1. Au1 La1 Si3 Y1 (Fmmm, No. 69), neutral vacancy on the Y sublattice, vs. pure elements, 24 atoms/cell: r²SCAN+SOC (remark: doubtful: it includes the strain energy of another functional's geometry) defect formation energy 3.86 eV
2. ordered Ga0.75Al0.25P0.75As0.25 (Pm, No. 6), neutral Ga on the P site (next to 2 Al and 2 Ga), vs. pure elements, 32 atoms/cell: GGA-PBEsol defect formation energy 3.02 eV